| formula | system | functional | remark | surface deformation energy [eV] | E(adsorbate in adsorbed geometry) − E(relaxed free adsorbate) [eV] | adsorbate-surface interaction energy relative to the deformed fragments [eV] | nonlocal dispersion contribution to the adsorption energy [eV] | change in zero-point vibrational energy on adsorption [eV] | highest harmonic wavenumber of the adsorbate [cm^-1] |
|---|---|---|---|---|---|---|---|---|---|
| CF2 on an amorphous SiO2 surface with an Si-CH3 density of 4.1 nm⁻² | non-dissociative adsorption, θ = 0.69 nm⁻² | r2SCAN+rVV10 | one small patch, and a learned potential made the glass; at best metastable, as a reacted form is lower in r2SCAN+rVV10 | 0.01 | 0.00 | -0.37 | -0.23 | 0.03 | 1223 |